1. RbLiZnTeS (C222_1): PBE0 calculated band gap 3.57 eV
2. BaTeSe(010) surface (Imm2), 11.0 Å thin film: PBEsol calculated band gap 0.00 eV
3. Tl6SePo2(100) surface (C2/m), 8.9 Å thin film: HSE12s calculated band gap 0.00 eV
4. TiCoNi2Al2 (Cmmm): PBEsol calculated band gap 0.00 eV
5. As (P-3m1), sheet, thickness of 4 layers: HSE06+D3(BJ) calculated band gap 0.62 eV [measured: bulk As (amorphous): band gap = 1.18 eV (300 K)]
6. Mg2Y3Au3In(010) surface (Amm2), 19.5 Å thin film: HSE06 calculated band gap 0.00 eV
7. PtSnSe (Pca2_1): mBEEF calculated band gap 0.30 eV
8. Ba3As2S8 (P-3m1): sX-LDA calculated band gap 1.86 eV
9. MnAl2 (Fddd), (010) surface, 5.9 Å film: HSE06 calculated band gap 0.00 eV
10. MgBe2S3 (Cc): HLE17 calculated band gap 4.53 eV
11. Nb2Mo2S3Se5 (Cm), sheet, 1 monolayer: HISS calculated band gap 0.60 eV
12. Ti3GeC(110) surface (Cmcm), 9.1 Å thin film: HSE06 calculated band gap 0.00 eV
13. Ta2Nb4CN5(100) surface (C2/m), 11.3 Å thin film: HSE06 calculated band gap 0.00 eV
14. PtV2S6 (C2/m): r2SCAN calculated band gap 0.00 eV
15. Sr6Pt2Au(10-11) surface (P-31m), 9.5 Å thin film: HSE06 calculated band gap 0.00 eV
16. Na4MgZnCl4Br4 (Immm): PBEsol calculated band gap 3.43 eV